First-principles data

[r2SCAN+rVV10] Ru(0001), with a quarter layer of O in hcp hollows (2×2), C atom (in C2H5; bonded to 3 H and C) of the adsorbed product of the step ZnEt2 → ZnEt* + Et*, coverage 0.99 per nm² (remark: the product may have lower forms): shortest C–H bond length = 1.09 Å, largest bonded C–H distance = 1.13 Å, internuclear distance of the carbon-carbon bond = 1.51 Å, height relative to the topmost heavy atom of the surface before adsorption = 1.5 Å
[r2SCAN+rVV10] bare (0001) surface of α-Al₂O₃, C atom (in C9H24HfN3; bonded to 2 H, N and C; C-N 1.49 Å, C-C 1.52 Å; one of 2 alike) of the adsorbed product of the step Hf(NEtMe)4 → Hf(NEtMe)3* + NEtMe*, coverage 0.73 × 10¹⁴ cm⁻² (remark: the product may have lower forms): shortest C–H bond length = 1.09 Å, largest bonded C–H distance = 1.10 Å, height relative to the topmost heavy atom of the surface before adsorption = 2.9 Å
[r2SCAN+rVV10] OH-terminated m-HfO₂(1̄11) (terminal OH: 2.3 nm⁻², bridging OH: 2.3 nm⁻²), C atom (bonded to 3 H and Si; one of 3 alike) of intact adsorbed SiMe3(OEt), coverage 0.76 × 10¹⁴ cm⁻²: shortest C–H bond length = 1.09 Å, largest bonded C–H distance = 1.10 Å, carbon–silicon bond length = 1.86 Å, height relative to the topmost heavy atom of the surface before adsorption = 1.2 Å
[r2SCAN+rVV10] clean NiSi(010) slab (Miller indices referred to the Pnma cell with b shortest), C atom (bonded to 2 H, C and Al, and to Ni of the surface) of intact adsorbed AlEt3, coverage 0.89 × 10¹⁴ cm⁻² (remark: the thin slab distorts; the surface is metastable, as it has a lower form; at best metastable, as a reacted form is lower): shortest C–H bond length = 1.10 Å, largest bonded C–H distance = 1.11 Å, internuclear distance of the carbon-carbon bond = 1.53 Å, carbon–aluminum bond length = 2.21 Å, C–Ni bond length to the surface = 2.10 Å, height relative to the topmost heavy atom of the surface before adsorption = 2.4 Å
[r2SCAN+rVV10] amorphous SiO2 with 4.1 OH per nm², C atom (in a molecule with no bond to the surface; bonded to 3 H and N; one of 2 alike) of intact adsorbed HNMe2, coverage 0.69 per nm² (remark: one small patch, and a learned potential made the glass; the surface is metastable, as it has a lower form; at best metastable, as a reacted form is lower): shortest C–H bond length = 1.09 Å, largest bonded C–H distance = 1.10 Å, carbon–nitrogen bond length = 1.47 Å, height relative to the topmost heavy atom of the surface before adsorption = -0.4 Å
[r2SCAN+rVV10] RuAl(110) (clean surface), C atom (bonded to 3 H and Al) of intact adsorbed AlMe2Cl, coverage 1.00 × 10¹⁴ cm⁻² (remark: at best metastable, as a reacted form is lower): shortest C–H bond length = 1.09 Å, largest bonded C–H distance = 1.10 Å, carbon–aluminum bond length = 1.96 Å, height relative to the topmost heavy atom of the surface before adsorption = 3.4 Å
[r2SCAN+rVV10] 2×1-reconstructed Si(100) slab with both atoms of every dimer singly H-terminated, C atom (in C5H13O2Si; bonded to 2 H and 2 C) of the adsorbed product of the step Si-H* + Si(nPr)(OMe)3 → Si-Si(nPr)(OMe)2* + MeOH, coverage 0.85 × 10¹⁴ cm⁻² (remark: the product may have lower forms): shortest C–H bond length = 1.09 Å, largest bonded C–H distance = 1.10 Å, min. C-C bond distance = 1.52 Å, maximum bond distance r_max(C–C) = 1.53 Å, height relative to the topmost heavy atom of the surface before adsorption = 3.2 Å
[r2SCAN+rVV10] Mo(110), with half a layer of O in threefold hollows (2×1), C atom (in C4H10Al; bonded to 3 H and C; one of 2 alike) of reacted AlEt3 (split into C4H10Al (on O) and C2H5 (on Mo)), coverage 0.89 per nm² (remark: other products may be lower): shortest C–H bond length = 1.09 Å, largest bonded C–H distance = 1.10 Å, internuclear distance of the carbon-carbon bond = 1.54 Å, height relative to the topmost heavy atom of the surface before adsorption = 2.5 Å